According to rev-vdW-DF2, (CH3Cl)2(Cl2) (space group C2/m) has an average volume per atom of 16 Å³/atom. According to r2SCAN, the strontium silver niobium oxide SrAgNbO4 (space group Cc, No. 9) has an average volume per atom of 14 Å³/atom. At the r2SCAN level, the Sr-Hf-Pt-Au compound SrHfPtAu2 (space group Pnma, No. 62) shows an average volume per atom of 23 Å³/atom. According to r2SCAN, the barium iridium telluride BaIrTe3 (space group P21/c, No. 14) has an average volume per atom of 34 Å³/atom. According to r2SCAN, Ta3O4N (space group P63/m, No. 176) has an average volume per atom of 12 Å³/atom. At the r2SCAN+rVV10 level, the yttrium zirconium telluride YZr2Te3 (space group P-6m2, No. 187) shows an average volume per atom of 26 Å³/atom. At the r2SCAN level, YCo4Al (space group Cccm) shows an average volume per atom of 15 Å³/atom. According to r2SCAN+rVV10, LaCu3O2(CO3) (space group P-1, No. 2) has an average volume per atom of 13 Å³/atom. At the r2SCAN level, the calcium cadmium selenide CaCdSe2 (space group Pmn21, No. 31) shows an average volume per atom of 28 Å³/atom. According to r2SCAN, BeSiO3 (space group R-3c, No. 167) has an average volume per atom of 7 Å³/atom. According to r2SCAN, BaSrCu2S3 (space group Pnma) has an average volume per atom of 22 Å³/atom. At the r2SCAN+rVV10 level, Al2TeS5 (space group P1, No. 1) shows an average volume per atom of 24 Å³/atom. According to r2SCAN+D4, bismuth zinc titanate (space group P312, No. 149) has an average volume per atom of 14 Å³/atom. At the r2SCAN+U level, Cu2FeF6 (space group Cmcm) shows an average volume per atom of 15 Å³/atom. According to r2SCAN+U, molybdenum pentoxide (space group P-1, No. 2) has an average volume per atom of 15 Å³/atom. At the r2SCAN+rVV10 level, BiNbSb2Te6 (space group P31m, No. 157) shows an average volume per atom of 31 Å³/atom.